{"formula": "Ga-Zn-O in the amorphous phase (Ga:Zn at. ratio 5:1)", "case": "O atom (bonded to 2 Ga and 1 Zn at 1.84 to 1.99 Å), defect-free, quenched sample 7", "xc": "HSE06 on r2SCAN geometries", "remark": "such values missed their lab check; a learned potential made the glass", "C_Q (e²qQ/h) of ¹⁷O [MHz]": 5.19}
{"formula": "Ga-Zn-O in the amorphous phase (Ga:Zn at. ratio 1:1)", "case": "Ga atom (bonded to 4 O at 1.83 to 1.88 Å) (the highest in coupling of 3 such), defect-free, quenched sample 6", "xc": "DFT (r2SCAN)", "remark": "such values missed their lab check; a learned potential made the glass", "NQCC C_Q for Ga-71 [MHz]": 10.8, "electric field gradient asymmetry parameter": 0.58}